DFT results

r2SCAN run on amorphous In-Zn oxide (In:Zn = 1:3), Zn atom (bonded to 4 O; 3.73 Å from the defect) at interstitial H (charge -1; as a hydroxyl; nearest metals Zn at 2.2 Å, Zn at 2.3 Å, In at 2.5 Å, In at 2.6 Å and In at 2.6 Å) (remark: such values missed their lab check; a learned potential made the glass; it may ionize in a larger cell; metals trap two of the electrons, and in HSE06 such forms are almost never as stable as charge +1; includes a lasting rearrangement of the glass) finished: quadrupole coupling C_Q of ⁶⁷Zn = 20.4 MHz, field-gradient asymmetry η = 0.78
LAK on r2SCAN geometries run on InGaZnO4 quenched into the amorphous state at 270 K ps⁻¹, Zn atom (bonded to 5 O; 3.91 Å from the defect) at interstitial H (charge -1; as H on metal; nearest metals Ga at 1.7 Å, Zn at 1.8 Å, Zn at 2.6 Å, In at 3.0 Å and Ga at 3.1 Å) (remark: such values missed their lab check; a learned potential made the glass; usually not the lowest form at this charge) finished: quadrupole coupling C_Q of ⁶⁷Zn = 26.2 MHz
HSE06 on r2SCAN geometries run on amorphous In-Ga-Zn oxide (In:Ga:Zn = 5:1:6), Zn atom (with a share of the trapped electrons; neighbours O at 1.92, 2.03 and 2.11 Å; nearest metal In at 2.56 Å; 1.76 Å from the defect) at an O vacancy holding one H (charge -1; as H on metal; the missing O was bonded to 2 In and 2 Zn; nearest metals Zn at 1.8 Å, In at 2.0 Å, Zn at 2.3 Å, In at 2.7 Å and In at 3.7 Å) (remark: such values missed their lab check; a learned potential made the glass; it may ionize in a larger cell; metals trap two of the electrons, and in HSE06 such forms are almost never as stable as charge +1) finished: quadrupole coupling C_Q of ⁶⁷Zn = -19.7 MHz, field-gradient asymmetry η = 0.69
r2SCAN run on amorphous mixed oxide of indium, gallium and zinc in the atomic proportions 1:1:4, Zn atom (bonded to 5 O; 3.94 Å from the defect) at interstitial H (charge -1; as a hydroxyl; nearest metals Zn at 2.2 Å, Zn at 2.4 Å, Zn at 2.4 Å, Ga at 2.6 Å and In at 2.9 Å) (remark: such values missed their lab check; a learned potential made the glass; it may ionize in a larger cell; metals trap two of the electrons, and in HSE06 such forms are almost never as stable as charge +1) finished: quadrupole coupling C_Q of ⁶⁷Zn = -26.3 MHz, field-gradient asymmetry η = 0.68